Calculated properties

Within PBEsol on HSE06 geometries, Si on Hf's site next to Ta on Hf's site in HfO2 [Pca21] (charge -2, spin 1/2, about C1 symmetry, nucleus: Hf with 7 O at 2.05 to 2.30 Å, 3.47 Å from the atom with the most spin) (remark: hardly checked against measurements for such a metal; the electron may be partly the host's own; the isotropic part lacks core polarization) is found to have a Hf-177 isotropic HFCC of 13.8 MHz and a ¹⁷⁷Hf anisotropic hyperfine parameter b (A∥ = a + 2b) of -0.28 MHz.